r2SCAN+rVV10 run on bilayer of α-In2Se3 (fourfold side up) on α-In2Se3 (fourfold side down) with its upper layer shifted 5/12 of the cell's long diagonal from AbBcA AcBbA stacking, at +2% biaxial strain, sites lettered from the bottom, anions in capitals, AbBcA BaCcB is at 1/3 (remark: not checked against measurements) finished: energy relative to AbBcA BaCcB stacking = 13.09 meV per unit cell, interlayer spacing between the facing atomic planes = 3.086 Å, electrostatic potential step (vacuum above minus below) = 18.5 mV
ωB97M-V//ωB97X-D3(BJ) run on gaseous CoF4, name: cobalt tetrafluoride (remark: a ground state's spin is unsure) finished: change in the cation's energy on relaxing from the neutral's geometry = -0.48 eV
r²SCAN run on TiSi2 (space group Fddd), slip by 1/2[1-10] on (001), between atomic planes 2.13 Å apart, axes b < a < c (remark: not checked against measurements) finished: unstable stacking fault energy (relaxed only along the normal) = 1458 mJ/m², fraction of the slip at the energy's maximum (relaxed only along the normal) = 0.25, greatest restoring stress (relaxed only along the normal) = 19.42 GPa
r2SCAN+rVV10 run on polar orthorhombic ZrO2 doped with 6.25% Ce (cation-site basis), dopant-ordered by filling adjacent cation planes perpendicular to the Pca2_1 c axis in turn, stress-free, Zr30Ce2O64 cell (remark: not checked against measurements) finished: Hill bulk modulus = 208 GPa, Hill shear modulus = 104 GPa
HSE06 on r2SCAN geometries run on amorphous In-Ga-Zn oxide (In:Ga:Zn = 3:2:1), O atom (bonded to 2 In and 2 Ga at 1.87 to 2.39 Å), defect-free, quenched sample 1 (remark: such values missed their lab check; a learned potential made the glass) finished: quadrupole coupling C_Q of ¹⁷O = 2.56 MHz
r2SCAN ΔSCF on r2SCAN+rVV10 geometries run on clean RuAl(110), surface Al atom (bonded to 6 Ru and 2 Al, and to O of the adsorbate; 0.1 Å above the adsorbate-free surface's top heavy atom) beside intact adsorbed HCOOH, coverage 1.00 per nm² (remark: its lab check passed, but had no case like this; at best metastable, as a reacted form is lower) finished: core-level Al 2p3/2 binding-energy shift (relative to the substrate's own line) = 0.67 eV, initial-state part of the Al 2p3/2 shift (relative to the substrate's own line) = 0.74 eV, final-state (screening) part of the Al 2p3/2 shift (relative to the substrate's own line) = -0.07 eV
PBE0-D3(BJ)/SMD//B3LYP-D4 with no outer waters run on aqueous ligand substitution [Bi(NH3)4(H2O)4]³⁺ + NH3 → [Bi(NH3)5(H2O)2]³⁺ + 2 H2O (remark: the same calculation in ωB97M-V/SMD missed its lab check; the method's mean absolute error on like measurements is 8.8 log units) finished: log10 of the binding constant at 25 °C = 3.3
r2SCAN+rVV10 run on free-standing h-BN monolayer with one Cl2 molecule on it and a four-atom pore (one N and its three neighbours removed) whose 6 edge atoms are replaced by O, in its physisorption well finished: Cl-Cl bond length in the molecule = 1.985 Å, largest displacement of an atom of the sheet = 0.07 Å, net spin moment = 0.00 μB